Computed values

In experiments on AgGaTe2 (I-42d), the band gap is 1.35 eV (chalcopyrite). With HSE06, we obtain for AgGaTe2 (I-42d) a theoretical band gap of 1.18 eV.

Calculations on Gd2ZrO5 (No. 62) with r2SCAN (remark: the magnetic order is undecided) yield a largest atomic moment of 6.88 μB, a magnetisation of 0.00 T and a lead of parallel spins over the best other order of -2 meV per magnetic atom.

Calculations on benitoite-type BaSi4O9 with HSE06 yield a theoretical band gap of 6.24 eV.

With HSE06, we obtain for kravtsovite (PdAg2S) a volume of 17.6 Å³ per atom.